Formula & Symmetry & Case & Method & Remark & CBM effective mass [m_0] \\
\hline
CrBr2 & No. 2 & +0.5% biaxial strain in the (001) plane & PBE+D3(BJ) & doubtful: the k-points may have missed a band edge, or a crossing of bands & 1.51 \\
Sn2SbS2Br3 & No. 36 & - & PBE & - & 0.35 \\
SnSi6C7 & No. 160 & at 2 GPa & r²SCAN & - & 0.44 \\
Hf3TiS8 & P2/m & +1.5% biaxial strain in the (001) plane, other dimensions held & PBE+D3(BJ) & doubtful & 0.66 \\